Computed values

[PBEsol] Sr2MgAg3Bi4 (C222, no. 21), Ca dopant on a Sr site, sublattice concentration 1/6: unit-cell parameter a = 6.750 Å, b = 6.765 Å, c-axis length = 12.23 Å, average distance from the dopant site to its 16 nearest neighbors = 3.759 Å, lattice volume change on a per-atom basis = -0.411 %
[r2SCAN+D3(BJ)] HfZrSe2Te2 (P-3m1, no. 164), Bi dopant on a Se site (next to 3 Hf), sublattice concentration 1/16: unit-cell parameter a = 3.874 Å, c-axis length = 26.05 Å, average distance from the dopant site to its 3 nearest neighbors = 2.941 Å, lattice volume change on a per-atom basis = 0.086 %
[r2SCAN] KPbF2Br (C2/c, no. 15): unit-cell parameter a = 5.992 Å, b = 13.06 Å, c-axis length = 5.789 Å
[r2SCAN] MgCuVO4 (Cmcm, no. 63), Ta dopant on a vanadium site, sublattice concentration 1/4: unit-cell parameter a = 5.750 Å, b = 8.712 Å, c-axis length = 6.268 Å, average distance from the dopant site to its 4 nearest neighbors = 1.857 Å, lattice volume change on a per-atom basis = 2.276 %
[PBEsol] MgMoF6 (R-3, no. 148), In dopant on a Mo site, sublattice concentration 1/4: unit-cell parameter a = 5.587 Å, c-axis length = 13.71 Å, average distance from the dopant site to its 6 nearest neighbors = 2.069 Å, lattice volume change on a per-atom basis = 1.959 %
[PBEsol] BaAuBiSe3 (P2_1/m, no. 11): unit-cell parameter a = 8.649 Å, b = 4.246 Å, c-axis length = 9.360 Å, crystal density = 7.747 g cm⁻³, average distance from each atom to its closest neighbor = 2.853 Å, β (conventional cell) = 103.3 °
[r2SCAN] Pt10GeSi4 (C2/m, no. 12): unit-cell parameter a = 20.65 Å, b = 5.591 Å, c-axis length = 4.104 Å, crystal density = 15.08 g cm⁻³, average distance from each atom to its closest neighbor = 2.457 Å, β (conventional cell) = 97.14 °
[r2SCAN] In4N2PAs (R3m, no. 160), O dopant on a N site (site 2 of 2), sublattice concentration 1/8: unit-cell parameter a = 3.891 Å, c-axis length = 38.49 Å, average distance from the dopant site to its 4 nearest neighbors = 2.351 Å, lattice volume change on a per-atom basis = 0.793 %
[PBEsol] Al5Se8, film with its surfaces parallel to the (001) planes, thickness ≈ 10 Å: unit-cell parameter a = 7.334 Å, average distance from each atom to its closest neighbor = 2.446 Å, out-of-plane distance between the outermost atoms = 8.318 Å
[r2SCAN] Ca2LaIr (Pnma, no. 62): unit-cell parameter a = 7.614 Å, b = 9.729 Å, c-axis length = 6.643 Å, crystal density = 5.551 g cm⁻³, average distance from each atom to its closest neighbor = 2.846 Å, smallest interatomic separation = 2.667 Å
[PBEsol] CsLi2BiBr6 (R-3), Pd substituting for Li, 1 in 6: unit-cell parameter a = 6.901 Å, c-axis length = 25.93 Å, average distance from the dopant site to its 6 nearest neighbors = 2.832 Å, lattice volume change on a per-atom basis = 0.084 %
[r2SCAN] In4P2AsSb (I-4), C substituting for As, 1 in 5: unit-cell parameter a = 6.060 Å, c-axis length = 12.10 Å, average distance from the dopant site to its 4 nearest neighbors = 2.235 Å, lattice volume change on a per-atom basis = -2.712 %
[PBEsol] VGe2O6 (C2/c, no. 15): unit-cell parameter a = 9.894 Å, b = 8.785 Å, c-axis length = 5.517 Å, crystal density = 4.308 g cm⁻³, average distance from each atom to its closest neighbor = 1.764 Å, β (conventional cell) = 110.0 °
[r2SCAN] Hf5TiN6 (P-6m2), Nb substituting for Hf (site 3 of 3), 1 in 20: unit-cell parameter a = 3.108 Å, c-axis length = 16.14 Å, average distance from the dopant site to its 6 nearest neighbors = 2.241 Å, lattice volume change on a per-atom basis = -0.394 %
[HSE06] Sr4Sn4O11 (Pm, no. 6), Pb dopant on a Sn site (5-fold site), 12.5% Pb-doped: unit-cell parameter a = 5.815 Å, b = 7.968 Å, c-axis length = 5.861 Å, average distance from the dopant site to its 5 nearest neighbors = 2.299 Å, lattice volume change on a per-atom basis = 2.729 %
[HSE06] cadmium sulfide (Pmmn, no. 59): unit-cell parameter a = 4.199 Å, b = 12.87 Å, c-axis length = 6.195 Å, crystal density = 4.299 g cm⁻³, average distance from each atom to its closest neighbor = 2.533 Å, smallest interatomic separation = 2.521 Å; vs measured: CdS (greenockite, hexagonal, P63mc): density 4.82 g/cm³
[r2SCAN] ilmenite cadmium metastannate, Rh dopant on a Cd site, sublattice concentration 1/8: unit-cell parameter a = 5.480 Å, c-axis length = 14.85 Å, average distance from the dopant site to its 6 nearest neighbors = 2.160 Å, lattice volume change on a per-atom basis = -1.042 %
[HSE06] CaMnGe2O7 (C2, no. 5): unit-cell parameter a = 6.784 Å, b = 8.272 Å, c-axis length = 4.694 Å
[HSE06] orthorhombic CsMnO4 (Pnma), Fe substituting for Mn, 1 in 4: unit-cell parameter a = 10.11 Å, b = 5.966 Å, c-axis length = 8.114 Å, average distance from the dopant site to its 4 nearest neighbors = 1.594 Å, lattice volume change on a per-atom basis = 0.006 %
[r2SCAN] Ca2In8Sn (Cmmm, no. 65): unit-cell parameter a = 6.602 Å, b = 6.616 Å, c-axis length = 13.65 Å
[r2SCAN] SrMg2AuGa (I4mm, no. 107): unit-cell parameter a = 4.498 Å, c-axis length = 11.81 Å, crystal density = 5.600 g cm⁻³, average distance from each atom to its closest neighbor = 2.827 Å, smallest interatomic separation = 2.585 Å
[r2SCAN] Ti6Rh7Al16 (Fm-3m, no. 225), Nb dopant on a Ti site, sublattice concentration 1/6: unit-cell parameter a = 12.04 Å, average distance from the dopant site to its 16 nearest neighbors = 3.049 Å, lattice volume change on a per-atom basis = -0.015 %
[r2SCAN] Pb3SnTe4 (R-3m, no. 166), Sb dopant on a Te site (next to 3 Pb and 3 Sn), sublattice concentration 1/16 (remark: doubtful: the cells may differ in a second way, such as a distortion that only some of them made, so their differences needn't come from the stated change): unit-cell parameter a = 4.559 Å, c-axis length = 45.38 Å, lattice volume change on a per-atom basis = -0.708 %
[PBEsol] Hf4TiV2N7 (R3m, no. 160), Zr dopant on a Hf site (site 4 of 4), 8.33% Zr-doped (remark: doubtful): unit-cell parameter a = 3.099 Å, c-axis length = 52.14 Å, average distance from the dopant site to its 6 nearest neighbors = 2.253 Å, lattice volume change on a per-atom basis = 0.370 %